Simulation summary

orthorhombic Sc6IrCo5 [#65], (010) surface plane, 13.1 Å film by r²SCAN+rVV10 (remark: doubtful: it includes the strain energy of another functional's geometry) -> surface energy γ 2.08 J/m2
trigonal U2AsN2 [#164], (11-20) surface plane, 5.7 Å film by optB86b-vdW+SOC -> work function Φ 3.30 eV
monoclinic CoAgCu [#12], (110) surface plane, 10.1 Å film by HSE06 -> theoretical E_gap 0.00 eV
tetragonal Rh2CoAl4 [#123], Ir replacing Rh (site 1 of 2), 1 in 8 by HSE06 -> density of states N(E) averaged over approximately E_F ± 0.4 eV 0.284 states/eV per atom